First-principles data

With LDA, we obtain for InGa$_{2}$AlSb$_{4}$ in Ima2, no. 46 a mixing energy relative to Ga$_{3}$AlSb$_{4}$ and In$_{3}$AlSb$_{4}$ in the Amm2 structure of 7.845 meV/atom.